Cu₂InSeS₂ (space group Cc, #9), (010) facet, 5.8 Å film | r2SCAN | surface energy σ: 0.60 J m-2
InBi₃Te₄ (space group I4/mmm, #139), (100) facet, 12.8 Å film | HSE06 (remark: doubtful: it includes the strain energy of another functional's geometry) | surface energy σ: 0.18 J m-2
copper indium ditelluride (space group Pmn2₁, #31), (100) facet, 6.6 Å film | HISS+SOC (remark: doubtful: it includes the strain energy of another functional's geometry) | surface energy σ: 0.31 J m-2
Mn₄GeS₈ (space group F-43m, #216), (001) facet, 4.6 Å film | LDA (remark: doubtful: it includes the strain energy of another functional's geometry) | surface energy σ: 0.43 J m-2